Simulation summary

## unsupported (010) nanosheet comprising 6 cationic layers of orthorhombic Pca21-HfO2, polar c axis, coverage of 1 NH3 per 26 Å² on each face
PBEsol on r2SCAN+rVV10 geometries results
remark: not checked against measurements
γ_surf (mean of both faces, relative to the crystal and free NH3 at 0 K): 1.02 J/m^2
relative energy (references: bulk monoclinic P21/c and free NH3, 0 K): 340.0 meV per cation
E(parent bulk) − E(monoclinic P21/c bulk): 60.0 meV per cation
average adsorption energy E_ads per NH3 molecule, referenced to the clean slab (negative if favourable): -1.467 eV

## IGZO in No. 10, P-for-O substitution, cation-ordered cell, O site with 2 Ga + 2 Zn neighbours and average bond length 2.03 Å, M = 1 μB at charge +2, M = 0 μB at charge +1
DD-r2SCAN results
remark: one charge is never the lowest (negative U); such values missed their lab check
vertical luminescence energy for conduction-band electron capture, initial defect charge +2: 1.14 eV
E_abs for electron photoemission to the conduction band from q = +1 (vertical): 3.23 eV
vertical PL energy, valence band hole captured by the defect at q = +1: 0.85 eV
E_opt (vertical), hole photoionization to the valence band from charge +2: 2.94 eV

## gaseous ZrH(NHMe)3⁺, doublet, cation of: hydridotris(methylamido)zirconium
ωB97X-D3(BJ) results
center–ligand internuclear distance R(Zr–H): 1.862 Å
shortest distance from the central zirconium atom to a ligand nitrogen atom: 1.975 Å
longest Zr–N distance from the central atom to a ligand: 2.248 Å
minimum bond angle θ(H–Zr–N): 100 deg
maximum H–Zr–N valence angle: 117 deg
θ_min(N–Zr–N): 97 deg

## Ge(100)-(2×1), with one H on each dimer atom, gain peak (mostly the antisymmetric deformation of CH3 bonded to Si) in the infrared difference spectrum (after less before, reacting groups only, field normal to the surface, 20 cm-1 line width) of the step Ge-H* + SiMe3(NMe2) → Ge-SiMe3* + HNMe2, 1.3 nm² cell
r2SCAN+rVV10 results
remark: the product may have lower forms
harmonic frequency: 1437 cm⁻¹

## single Al atom on freestanding pristine monolayer MoS2 in the 1H phase
r2SCAN+rVV10 results
remark: this method missed its lab check
binding energy at the global-minimum site with respect to the free atom, positive if bound: 1.57 eV
transition-state energy relative to the isolated atom, for passage through the sheet: 1.89 eV
adsorption energy at the most stable site relative to bulk Al, negative if more stable than the bulk: 2.16 eV
transition-state energy of through-layer migration, bulk aluminum as reference: 5.62 eV

## amorphous Ga2O3, O atom (bonded to 4 Ga; to 3 Ga without the defect; 2.28 Å from the defect) at an O vacancy holding two H (charge +2; as one H on metal and a hydroxyl; the missing O was bonded to 3 Ga; nearest metals Ga at 1.8 Å, Ga at 1.9 Å, Ga at 2.2 Å, Ga at 2.8 Å and Ga at 2.9 Å)
r2SCAN results
remark: not checked against measurements; a learned potential made the glass; without the cell's charged background, about 0.2 eV higher per unit of positive charge; with the core hole its sign may differ
ΔE_B(O 1s, initial state) with respect to the pristine-film O average: 1.55 eV
O 1s binding energy shift without final-state effects, relative to the same atom in the absence of the defect: 0.99 eV

## bare tungsten(110), reaction Mo(NtBu)2(NMe2)2 → Mo(NtBu)2(NMe2)* + NMe2* (Mo(NtBu)2(NMe2)2 = bis(tert-butylimido)bis(dimethylamido)molybdenum) at a full inhibitor layer of acetylacetone (enol) (bound by Hacac → C5H7O2* + ½ H2; 2.7 per nm²), less one molecule per cell,, 1.48 nm² periodic slab, gas held at 10 Pa
transition-state theory on optB88-vdW//r2SCAN+rVV10 results
remark: not checked against measurements; its electronic state is in doubt; with estimated vibrations
Arrhenius activation energy of the surface reaction starting from the adsorbed state at 250 °C: 0.62 eV
log10 of the first-order rate constant for reaction of the adsorbed species, in s⁻¹, at 250 °C: 7.1
log10 of the gross forward rate per site in s⁻¹ at 250 °C, not corrected for the reverse reaction: -8.3

## gaseous CBrI, name: bromoiodomethylene
ωB97M-V//ωB97X-D3(BJ) results
ionisation energy (vertical): 9.13 eV
IE_ad: 8.46 eV